HCN adsorbed on the Si-terminated NiSi$_2$(111) surface by RPBE//rev-vdW-DF2 (remark: the same calculation in rev-vdW-DF2 missed its lab check) → adsorbate binding energy (negative = attractive) -0.34 eV, ΔE$_{form}$ with CH$_4$, NH$_3$ and H$_2$ gases as the energy reference 2.86 eV
HfCl4 adsorbed on Si0.5Ge0.5(100)-(2×1), with one Cl on each dimer atom, coverage 0.82 per nm², intact by RPA@PBEsol//r2SCAN+rVV10 (remark: not checked against measurements; one random arrangement of the alloy) → electronic adsorption energy ΔE$_{ads}$, exothermic negative -0.30 eV
NH3 adsorbed on bare monoclinic HfO2(-111), coverage 0.76 per nm², intact by ωB97M-V//r2SCAN+rVV10 → electronic adsorption energy ΔE$_{ads}$, exothermic negative -1.44 eV
AlMe3 adsorbed on bare bixbyite Y2O3(111), non-dissociative adsorption, θ = 0.52 nm⁻² by ωB97M-V//r2SCAN+rVV10 (remark: not checked against measurements; counts from the monomer, though the vapour can be largely dimers) → electronic adsorption energy ΔE$_{ads}$, exothermic negative -2.95 eV
acetone adsorbed on Mo(110), with half a layer of O in threefold hollows (2×1), non-dissociative adsorption, θ = 0.89 nm⁻² by vdW-DF2 (remark: not checked against measurements) → electronic adsorption energy ΔE$_{ads}$, exothermic negative -0.91 eV
NH$_2$/NH-terminated TiN(111), NH filling the next N layer, non-dissociative adsorption, θ = 1.08 nm⁻² by RPBE (remark: not checked against measurements; an idealized termination; at best metastable, as a reacted form is lower in r2SCAN+rVV10; a bond of the surface opens) → electronic adsorption energy ΔE$_{ads}$, exothermic negative -1.64 eV
Al(N(CH3)2)2(CH3O) adsorbed on Al-terminated Al3Ta(110) by RPBE//rev-vdW-DF2 (remark: the same calculation in rev-vdW-DF2 missed its lab check) → adsorbate binding energy (negative = attractive) -1.71 eV, E$_f$ [Al(s)/CH$_4$(g)/NH$_3$(g)/H$_2$O(g)/H$_2$(g) references] 3.27 eV
AlMe3 adsorbed on α-cristobalite SiO2(101) with 4.9 NH2 per nm², non-dissociative adsorption, θ = 0.61 nm⁻² by RPA@PBEsol//r2SCAN+rVV10 (remark: not checked against measurements; counts from the monomer, though the vapour can be largely dimers; the surface is metastable, as it has a lower form) → electronic adsorption energy ΔE$_{ads}$, exothermic negative -1.35 eV